Crystal  Space group  Case  Functional  Mean atomic volume [Å³ per atom]
rhombohedral PdAl  R-3m, No. 166  -  EAM (force field)  16.1
tetragonal CaPbCl4  P4/mmm, No. 123  -  DFT-PBEsol  25.9
cubic Co2MnIn  Fm-3m, No. 225  -  DFT-r2SCAN  13.5
SrMn2Bi2  I4/mmm  at 0.5 GPa  SOGGA  25.3